the reaction HCO* → CO* + H* on Ir(111) by r2SCAN+rVV10//rev-vdW-DF2 (remark: the same calculation in rev-vdW-DF2 missed its lab check) -> ETS − EIS, with the adsorbed reactant as initial state 0.61 eV
a single Rh adatom on Ru(0001), with a quarter layer of O in hcp hollows (2×2), unreacted with the surface by r2SCAN+rVV10 (remark: this method missed its lab check; the program warned about an electronic state; the slab's magnetism may be an artefact) -> energy released on adsorbing a free atom from vacuum (positive if exothermic) 4.06 eV
amorphous SiO2 with 4.1 OH per 100 Å² of surface, reaction [C5H9O2]* + Mo(CO)6 → [C5H9O2]Mo(CO)5* + CO at a full inhibitor layer of pivalic acid (bound by tBuCOOH + OH* → C5H9O2* + H2O; 2.8 per nm²), less one molecule per cell,, 10 Pa gas pressure, 1.45 nm² cell by transition-state theory on optB88-vdW//r2SCAN+rVV10 (remark: not checked against measurements; an unconfirmed saddle; one patch of a glass that a learned potential made; the slab has a lower form; with estimated vibrations) -> Arrhenius activation energy referenced to the adsorbed state at 250 °C 1.33 eV, base-10 logarithm of the unimolecular rate constant from the adsorbed state in s⁻¹ at 250 °C -0.1, log10 of the backward rate constant (s⁻¹) at 250 °C 8.6, decadic logarithm of the reaction probability per incident molecule at 250 °C -8.8
(30-32)[1-210] symmetric tilt grain boundary in hcp Os by r2SCAN (remark: not checked against measurements) -> W_sep referenced to bulk-cut surfaces after relaxation 5.56 J/m2, work of separation of the perfect crystal along the grain boundary planes 7.65 J/m2
clean TiN(100), reaction Mo(C6H6)2 → C12H11Mo* + H* (by C-H scission, on the surface's metal atoms), slab cell with a surface area of 1.16 nm² by r2SCAN+rVV10 -> Bader partial charge on the reacting Ti atom in the transition-state structure 1.91 e, Bader partial charge on the reacting C atom in the transition-state structure -0.28 e, Bader partial charge on the reacting H atom in the transition-state structure -0.13 e
aqueous conversion of [Sr(HPO4)(H2O)7] (square antiprismatic, singlet, ligand bound by 1 phosphoryl O, protonated at phosphoryl O) to [Sr(HPO4)(H2O)6] (pentagonal bipyramidal, singlet, ligand bound by 1 phosphoryl O, protonated at phosphoryl O), balanced by liquid water; ligand, in any protonation state: phosphate by ωB97M-V/SMD//B3LYP-D4 with no outer waters (remark: not checked against measurements) -> standard-state Gibbs free energy change (25 °C) 9.0 kJ mol⁻¹
fluorinated β-Ga2O3(010) with 11.6×10¹⁴ F/cm², ligand transfer F* + NbCl5 → Cl* + NbFCl4, which hands Cl to a top Ga atom (originally bonded to 3 F and 2 O), A = 1.37 nm² per surface cell by r2SCAN+rVV10 (remark: the ligand ends on another atom; the surface is metastable, as it has a lower form) -> Cl-Ga distance in the product between the atoms that were meant to bond 3.56 Å
gas-phase reaction InCpCl2 → InCl2 + Cp by r2SCAN-D4//PBE0-D3(BJ) (remark: not checked against measurements) -> DH_298 (bond dissociation enthalpy) 201.6 kJ mol⁻¹
As1 In1, tantalum incorporated on the indium sublattice, 1×10²⁰ cm⁻³ of defects in the +2 charge state, neglecting phonon-carrier scattering by HSE06 (partly with r2SCAN force constants) + T-matrix and Boltzmann transport (remark: the same calculation in r2SCAN missed its lab check on dopants that give free carriers; the change in the bonds probably reaches beyond the atoms calculated; from a small supercell, whose images affect the defect strongly) -> average defect scattering rate of 0.5 THz phonons from mass contrast alone 0.020 ns⁻¹, average defect scattering rate of 1 THz phonons from mass contrast alone 0.76 ns⁻¹, average defect scattering rate of 1.5 THz phonons from mass contrast alone 17 ns⁻¹, average defect scattering rate of 2 THz phonons from mass contrast alone 8.2 ns⁻¹
B_Mo in Mo(100) (site depth 3.0 Å) by rev-vdW-DF2 -> z(B) − z(top atoms of clean surface) -3.72 angstrom, shift of B from its lattice site 0.69 angstrom, B–Mo nearest-neighbour distance 2.36 angstrom, net charge on boron (Bader partitioning) -0.68 e, max. host atom displacement 0.08 angstrom
the gas-phase reaction La(OiPr)3 → La(OH)(OiPr)2 + propene by r2SCAN-D4//PBE0-D3(BJ) (remark: not checked against measurements) -> heat of reaction at 298 K (ΔH, negative if exothermic) 70.6 kJ mol⁻¹
an isolated pair of neutral H and Mo atoms, lowest electronic state found, relative to the separate atoms by scalar-relativistic PBE0 (remark: not checked against measurements) -> energy relative to the separated atoms at R = 0.6 Å 63.21 eV, energy relative to the separated atoms at R = 0.7 Å 36.72 eV, energy relative to the separated atoms at R = 0.8 Å 21.62 eV, energy relative to the separated atoms at R = 0.9 Å 12.58 eV, energy relative to the separated atoms at R = 1 Å 6.937 eV, energy relative to the separated atoms at R = 1.1 Å 3.317 eV